rhombohedral Hg$_{5}$S$_{2}$SeTe$_{2}$ in R3m
functional: r2SCAN meta-GGA
lowest zone-center optical phonon frequency (negative if imaginary): 14.97 1/cm

monoclinic CdPb$_{3}$Sn$_{2}$S$_{6}$ in Pm, at 6 gigapascals
functional: r2SCAN meta-GGA
lowest zone-center optical phonon frequency (negative if imaginary): -89.24 1/cm

tetragonal Ta$_{3}$Pb in P4/mmm
functional: PET-OMAD-S (machine-learned potential)
lowest zone-center optical phonon frequency (negative if imaginary): 104.8 1/cm

tetragonal CuAgB$_{2}$S$_{4}$ in I-4, (100) plane strained biaxially by +2.4%, remaining dimensions unchanged
functional: r2SCAN meta-GGA
lowest zone-center optical phonon frequency (negative if imaginary): 63.36 1/cm

trigonal AlPSiS in P3m1
functional: PET-OMat-S+D3(BJ) (machine-learned potential)
lowest zone-center optical phonon frequency (negative if imaginary): 76.33 1/cm

orthorhombic PbGe$_{3}$Si in Imm2, +3% [010] uniaxial strain, lateral dimensions fixed
functional: DFT (PBEsol)
lowest zone-center optical phonon frequency (negative if imaginary): 30.95 1/cm

Ba2Zn2SiGe in P-6m2
functional: HSE06 hybrid DFT
lowest zone-center optical phonon frequency (negative if imaginary): 66.08 1/cm

cubic NbCoPb in F-43m
functional: PET-OMat-S (machine-learned potential)
lowest zone-center optical phonon frequency (negative if imaginary): 170.9 1/cm

Li2CO3 in P63/mcm
functional: DFT (PBEsol)
lowest zone-center optical phonon frequency (negative if imaginary): 147.9 1/cm

trigonal CaCd$_{2}$Sb$_{2}$ in P-3m1, at 4 gigapascals
functional: r2SCAN meta-GGA
lowest zone-center optical phonon frequency (negative if imaginary): 53.38 1/cm

triclinic Cd$_{3}$As$_{2}$O$_{8}$ in P-1, lattice fixed to that of Cu$_{3}$As$_{2}$O$_{8}$
functional: DFT (PBEsol)
lowest zone-center optical phonon frequency (negative if imaginary): -64.12 1/cm

orthorhombic SrAgIn in Imm2, (001) plane strained biaxially by -2.25%, remaining dimensions unchanged
functional: r2SCAN meta-GGA
lowest zone-center optical phonon frequency (negative if imaginary): 62.39 1/cm

monoclinic Y$_{3}$AgO$_{6}$ in P2/m
functional: r2SCAN meta-GGA
lowest zone-center optical phonon frequency (negative if imaginary): -150.7 1/cm
average ε$_{∞}$: 5.023
mean long-wavelength refractive index: 2.241

eta-AuSn4 in Ccce, +1.6% biaxial strain in the (010) plane
functional: SevenNet-l3i5 (machine-learned potential)
lowest zone-center optical phonon frequency (negative if imaginary): 24.32 1/cm

rhombohedral Mg$_{2}$HgZn$_{2}$Te$_{5}$ in R3m, [0001], [11-20] shear strain component = +4.5%
functional: HSE06 hybrid DFT
lowest zone-center optical phonon frequency (negative if imaginary): 18.31 1/cm

L12 TiCo3 in Pm-3m, -0.75% biaxial strain in the (001) plane
functional: MACE-MPA-0 (machine-learned potential)
lowest zone-center optical phonon frequency (negative if imaginary): 155.4 1/cm